Relaxed structures from a DFT study of Al on Si's site next to Al on Si's site in HfSiO4 (I41/amd)

They can include metastable forms, forms that only their symmetry keeps from distorting, and reference structures, such as a clean host or a free molecule. Many lattices were held, and may come from another functional. Learned potentials proposed many of the starting structures, and made any amorphous part.

A supercell with the defect (2 Al, 16 Hf, 64 O and 14 Si atoms), relaxed in r2SCAN:
96
Lattice="-6.5812 -6.5812 -5.9708 -6.5812 6.5812 5.9708 -6.5812 6.5812 -5.9708" pbc="T T T"
O -13.275 0.465 -10.821
Si -13.187 1.649 -9.7
O -11.945 1.589 -8.658
O -14.366 1.673 -8.587
Hf -9.886 1.573 -8.216
O -9.859 -0.601 -7.957
O -9.876 3.662 -7.784
O -16.443 3.745 -7.731
O -9.352 -3.336 -7.301
O -13.089 3.702 -7.097
Hf -13.173 1.624 -6.706
Si -9.859 4.869 -6.707
Si -16.443 4.987 -6.728
Al -9.78 -1.667 -6.619
O -8.748 -4.366 -6.416
O -11.089 1.588 -6.328
O -8.68 1.577 -6.323
O -17.67 5.006 -5.66
O -15.224 4.978 -5.653
O -11.072 4.94 -5.637
O -8.649 4.913 -5.634
O -11.105 -1.7 -5.548
O -8.565 -1.551 -5.452
Hf -6.57 -1.634 -5.172
Si -9.887 1.64 -5.233
Hf -13.13 4.92 -5.213
Hf -6.597 4.934 -5.228
O -6.566 -3.719 -4.804
O -13.175 0.419 -4.813
O -6.575 0.441 -4.828
O -13.169 2.843 -4.79
O -6.646 2.869 -4.837
O -13.19 6.991 -4.801
O -9.876 2.879 -4.182
O -16.454 7.046 -4.212
O -9.91 0.463 -4.125
O -9.8 6.996 -4.099
Hf -16.432 5.029 -3.856
Si -6.628 1.656 -3.771
Hf -9.852 -1.636 -3.69
Si -13.192 1.619 -3.725
Hf -9.855 4.986 -3.712
Si -13.175 8.207 -3.73
O -5.326 -1.633 -3.288
O -14.383 4.876 -3.318
O -7.762 4.944 -3.315
O -5.329 4.881 -3.326
O -11.947 4.952 -3.319
O -7.762 -1.67 -3.23
O -7.812 1.639 -2.671
O -5.395 1.664 -2.733
O -14.401 8.22 -2.666
O -14.394 1.559 -2.637
O -11.967 1.654 -2.65
O -11.972 8.197 -2.639
Hf -3.388 1.476 -2.316
Hf -9.875 1.678 -2.278
Si -6.535 -1.664 -2.201
Si -13.161 4.938 -2.239
Si -6.545 4.924 -2.238
Hf -9.875 8.259 -2.239
O -3.214 -0.493 -1.819
O -9.859 -0.378 -1.813
O -9.864 3.744 -1.84
O -9.86 6.175 -1.785
O -13.13 3.728 -1.161
O -6.544 3.704 -1.174
O -6.552 6.138 -1.163
O -13.174 6.151 -1.168
O -13.174 10.312 -1.152
O -6.56 -0.443 -1.142
Hf -6.592 1.632 -0.772
Hf -13.106 1.679 -0.774
Hf -13.173 8.219 -0.759
Si -9.852 4.944 -0.739
O -4.568 1.514 -0.487
O -11.093 1.685 -0.351
O -8.665 1.693 -0.354
O -11.104 8.29 -0.308
O -8.66 8.273 -0.293
O -11.063 4.92 0.339
O -8.635 4.909 0.333
Si -9.87 1.698 0.712
Al -3.459 1.719 0.786
Hf -6.527 4.919 0.77
Si -9.888 8.279 0.76
O -6.552 2.833 1.159
O -9.881 2.86 1.831
O -9.903 7.007 1.788
O -9.888 9.467 1.904
O -3.366 2.924 1.977
Hf -9.844 4.897 2.214
O -7.795 4.913 2.658
O -5.368 4.98 2.708
Si -6.594 4.949 3.748
O -6.626 6.167 4.828

A supercell with the defect (2 Al, 16 Hf, 64 O and 14 Si atoms), relaxed in HSE06:
96
Lattice="-6.5812 -6.5812 -5.9708 -6.5812 6.5812 5.9708 -6.5812 6.5812 -5.9708" pbc="T T T"
O -13.269 0.469 -10.823
Si -13.184 1.649 -9.7
O -11.945 1.592 -8.655
O -14.362 1.668 -8.586
Hf -9.884 1.575 -8.214
O -9.859 -0.607 -7.96
O -9.876 3.665 -7.786
O -16.444 3.746 -7.734
O -9.354 -3.352 -7.284
O -13.093 3.706 -7.095
Hf -13.172 1.624 -6.705
Si -9.861 4.871 -6.707
Si -16.444 4.986 -6.729
Al -9.779 -1.668 -6.617
O -8.76 -4.36 -6.425
O -11.085 1.589 -6.329
O -8.682 1.58 -6.325
O -17.667 5.005 -5.658
O -15.228 4.979 -5.652
O -11.071 4.938 -5.635
O -8.653 4.919 -5.633
O -11.102 -1.701 -5.543
O -8.566 -1.555 -5.446
Hf -6.573 -1.634 -5.17
Si -9.886 1.64 -5.232
Hf -13.13 4.921 -5.213
Hf -6.599 4.936 -5.229
O -6.567 -3.721 -4.806
O -13.172 0.422 -4.814
O -6.576 0.444 -4.831
O -13.169 2.841 -4.792
O -6.643 2.867 -4.84
O -13.187 6.995 -4.801
O -9.874 2.875 -4.179
O -16.454 7.049 -4.209
O -9.905 0.465 -4.124
O -9.812 6.997 -4.091
Hf -16.434 5.033 -3.861
Si -6.626 1.656 -3.772
Hf -9.853 -1.64 -3.69
Si -13.191 1.62 -3.724
Hf -9.856 4.987 -3.71
Si -13.175 8.208 -3.73
O -5.328 -1.633 -3.289
O -14.381 4.88 -3.322
O -7.761 4.945 -3.317
O -5.333 4.885 -3.331
O -11.951 4.951 -3.321
O -7.758 -1.666 -3.232
O -7.808 1.641 -2.669
O -5.396 1.659 -2.734
O -14.398 8.219 -2.663
O -14.39 1.561 -2.634
O -11.969 1.656 -2.647
O -11.975 8.2 -2.636
Hf -3.39 1.474 -2.32
Hf -9.872 1.677 -2.281
Si -6.535 -1.662 -2.2
Si -13.163 4.939 -2.24
Si -6.545 4.926 -2.239
Hf -9.874 8.256 -2.24
O -3.22 -0.493 -1.822
O -9.861 -0.382 -1.817
O -9.864 3.744 -1.841
O -9.861 6.169 -1.787
O -13.134 3.731 -1.16
O -6.54 3.707 -1.174
O -6.551 6.136 -1.161
O -13.176 6.15 -1.167
O -6.559 -0.444 -1.138
O -13.176 10.316 -1.149
Hf -6.59 1.632 -0.772
Hf -13.1 1.682 -0.775
Hf -13.172 8.219 -0.76
Si -9.852 4.941 -0.738
O -4.57 1.513 -0.49
O -11.089 1.685 -0.352
O -8.666 1.69 -0.356
O -11.1 8.285 -0.311
O -8.661 8.27 -0.295
O -11.061 4.918 0.342
O -8.638 4.907 0.335
Si -9.868 1.697 0.712
Al -3.465 1.717 0.788
Hf -6.523 4.92 0.771
Si -9.887 8.278 0.759
O -6.552 2.832 1.157
O -9.879 2.857 1.831
O -9.899 7.01 1.79
O -9.89 9.464 1.903
O -3.362 2.919 1.981
Hf -9.844 4.895 2.212
O -7.794 4.916 2.657
O -5.373 4.979 2.706
Si -6.596 4.951 3.749
O -6.625 6.167 4.83

A supercell with the defect (2 Al, 16 Hf, 64 O and 14 Si atoms), relaxed in PBEsol:
96
Lattice="-6.5812 -6.5812 -5.9708 -6.5812 6.5812 5.9708 -6.5812 6.5812 -5.9708" pbc="T T T"
O -13.279 0.463 -10.83
Si -13.188 1.649 -9.698
O -11.943 1.585 -8.647
O -14.369 1.673 -8.576
Hf -9.885 1.571 -8.217
O -9.863 -0.597 -7.967
O -9.88 3.658 -7.795
O -16.446 3.741 -7.742
O -9.339 -3.339 -7.303
O -13.086 3.7 -7.088
Hf -13.172 1.624 -6.704
Si -9.861 4.866 -6.707
Si -16.444 4.987 -6.73
Al -9.781 -1.665 -6.622
O -8.744 -4.356 -6.419
O -11.091 1.588 -6.336
O -8.677 1.577 -6.333
O -17.674 5.007 -5.654
O -11.075 4.944 -5.627
O -8.648 4.913 -5.625
O -15.221 4.976 -5.648
O -11.106 -1.702 -5.542
O -8.566 -1.544 -5.446
Hf -6.571 -1.635 -5.173
Si -9.886 1.641 -5.233
Hf -13.132 4.92 -5.214
Hf -6.597 4.935 -5.228
O -6.564 -3.718 -4.812
O -13.177 0.417 -4.821
O -6.571 0.439 -4.837
O -13.171 2.846 -4.798
O -6.649 2.872 -4.847
O -13.189 6.99 -4.812
O -9.875 2.882 -4.173
O -16.452 7.043 -4.205
O -9.91 0.461 -4.117
O -9.796 6.996 -4.088
Hf -16.434 5.027 -3.859
Si -6.629 1.657 -3.771
Hf -9.853 -1.636 -3.691
Si -13.194 1.62 -3.723
Hf -9.856 4.986 -3.712
Si -13.172 8.207 -3.731
O -5.324 -1.631 -3.299
O -14.388 4.876 -3.327
O -7.766 4.945 -3.323
O -5.328 4.881 -3.338
O -11.947 4.954 -3.328
O -7.765 -1.671 -3.241
O -7.814 1.638 -2.66
O -5.392 1.667 -2.724
O -14.401 8.22 -2.657
O -14.397 1.558 -2.624
O -11.967 1.657 -2.64
O -11.967 8.194 -2.63
Hf -3.385 1.476 -2.314
Hf -9.877 1.679 -2.278
Si -6.535 -1.664 -2.202
Si -13.163 4.939 -2.239
Si -6.546 4.925 -2.239
Hf -9.874 8.257 -2.237
O -9.866 3.741 -1.851
O -3.21 -0.494 -1.831
O -9.859 -0.375 -1.824
O -9.862 6.176 -1.794
O -6.54 3.702 -1.165
O -6.555 6.14 -1.152
O -13.175 6.154 -1.157
O -6.562 -0.44 -1.133
O -13.133 3.727 -1.15
O -13.174 10.31 -1.144
Hf -6.589 1.632 -0.773
Hf -13.11 1.678 -0.77
Hf -13.173 8.22 -0.759
Si -9.853 4.942 -0.739
O -4.564 1.503 -0.498
O -11.095 1.685 -0.361
O -8.662 1.695 -0.364
O -11.106 8.29 -0.317
O -8.658 8.274 -0.302
O -11.067 4.917 0.348
O -8.633 4.903 0.341
Si -9.869 1.699 0.711
Al -3.461 1.717 0.787
Hf -6.527 4.919 0.769
Si -9.888 8.279 0.761
O -6.545 2.835 1.147
O -9.883 2.859 1.843
O -9.901 7.003 1.794
O -9.889 9.47 1.914
O -3.366 2.925 1.984
Hf -9.845 4.898 2.215
O -7.796 4.91 2.647
O -5.366 4.984 2.697
Si -6.594 4.951 3.748
O -6.63 6.17 4.838

A supercell with the defect (2 Al, 16 Hf, 64 O and 14 Si atoms), relaxed in RPBE:
96
Lattice="-6.5812 -6.5812 -5.9708 -6.5812 6.5812 5.9708 -6.5812 6.5812 -5.9708" pbc="T T T"
O -13.294 0.459 -10.821
Si -13.19 1.647 -9.699
O -11.94 1.575 -8.661
O -14.372 1.681 -8.584
Hf -9.886 1.568 -8.217
O -9.863 -0.587 -7.959
O -9.883 3.654 -7.784
O -16.45 3.739 -7.732
O -9.348 -3.324 -7.31
O -13.075 3.695 -7.098
Hf -13.173 1.623 -6.705
Si -9.857 4.868 -6.708
Si -16.442 4.987 -6.728
Al -9.781 -1.656 -6.623
O -8.74 -4.345 -6.405
O -11.096 1.582 -6.328
O -8.674 1.572 -6.321
O -17.676 5.01 -5.661
O -15.216 4.966 -5.655
O -11.109 -1.703 -5.557
O -8.643 4.904 -5.634
O -11.076 4.955 -5.639
O -8.562 -1.527 -5.456
Hf -6.567 -1.636 -5.174
Si -9.889 1.641 -5.233
Hf -13.13 4.918 -5.214
Hf -6.595 4.934 -5.227
O -6.563 -3.715 -4.802
O -13.183 0.413 -4.812
O -6.566 0.435 -4.825
O -13.169 2.848 -4.787
O -6.656 2.874 -4.839
O -13.2 6.984 -4.803
O -9.882 2.888 -4.185
O -16.445 7.038 -4.217
O -9.918 0.459 -4.125
O -9.777 6.995 -4.106
Hf -16.431 5.023 -3.853
Si -6.631 1.657 -3.771
Hf -9.851 -1.633 -3.691
Si -13.197 1.618 -3.723
Hf -9.853 4.989 -3.714
Si -13.173 8.205 -3.731
O -5.318 -1.623 -3.288
O -14.39 4.866 -3.313
O -7.767 4.941 -3.312
O -5.32 4.871 -3.323
O -11.941 4.958 -3.321
O -7.768 -1.682 -3.231
O -7.821 1.635 -2.671
O -5.392 1.678 -2.733
O -14.404 8.228 -2.666
O -14.405 1.556 -2.633
O -11.967 1.652 -2.649
O -11.962 8.182 -2.642
Hf -3.389 1.478 -2.315
Hf -9.881 1.681 -2.278
Si -6.534 -1.666 -2.203
Si -13.159 4.937 -2.239
Si -6.543 4.922 -2.237
Hf -9.875 8.26 -2.239
O -3.194 -0.489 -1.82
O -9.851 -0.371 -1.811
O -9.867 3.74 -1.842
O -9.859 6.183 -1.785
O -13.12 3.723 -1.159
O -6.54 3.698 -1.171
O -6.554 6.143 -1.164
O -13.176 6.156 -1.168
O -13.164 10.304 -1.155
O -6.569 -0.437 -1.145
Hf -6.593 1.631 -0.772
Hf -13.116 1.675 -0.771
Hf -13.174 8.219 -0.759
Si -9.851 4.944 -0.741
O -4.568 1.492 -0.489
O -8.661 1.706 -0.354
O -11.102 1.678 -0.35
O -11.11 8.294 -0.307
O -8.655 8.278 -0.291
O -11.068 4.92 0.337
O -8.628 4.904 0.33
Si -9.872 1.698 0.711
Al -3.461 1.719 0.785
Hf -6.526 4.918 0.769
Si -9.889 8.281 0.761
O -6.538 2.836 1.158
O -9.891 2.862 1.834
O -9.903 7 1.784
O -9.889 9.472 1.908
O -3.375 2.93 1.972
Hf -9.842 4.898 2.214
O -7.797 4.901 2.655
O -5.36 4.992 2.707
Si -6.592 4.949 3.747
O -6.637 6.171 4.829
